Simulation summary

1. CrCo6Sn (No. 123): PET-OMat-S (machine-learned potential) K0 158 GPa
2. TiMo3Se2Te6 (P3m1), -1% biaxial strain in the (0001) plane: r2SCAN+rVV10 electronic DOS in a window of about ±0.4 eV centered on the Fermi energy 0.260 states/eV per atom, strain-induced change in total energy 2.742 meV per atom, average in-plane stress (σxx + σyy)/2 (tensile > 0) -1.617 GPa
3. C18Br6 (No. 43), under 3 GPa: HSE06+D3(BJ) computed band gap 1.87 eV
4. Co4Pt5Cu (P4/mmm): DFT-r2SCAN net magnetization 1.01 μ_B/atom
5. Mg4Pt3Al (No. 123), in the unit cell of Mg4Pt3In: vdW-DF-cx electronic DOS in a window of about ±0.2 eV centered on the Fermi energy 0.325 states/eV per atom
6. orthorhombic AgCNS, +3% (001) biaxial strain: DFT-r2SCAN hole effective mass (harmonic mean over directions) 0.943 mₑ, strain-induced change in total energy 3.148 meV per atom, average in-plane stress (σxx + σyy)/2 (tensile > 0) 0.920 GPa
7. Ba2FeNbO6 (Fm-3m): DFT-r2SCAN (remark: doubtful) hole effective mass (harmonic mean over directions) 0.699 mₑ
8. K2Sb2SSe3 (No. 1): DFT-HSE06 volume per atom 33.4 Å³ per atom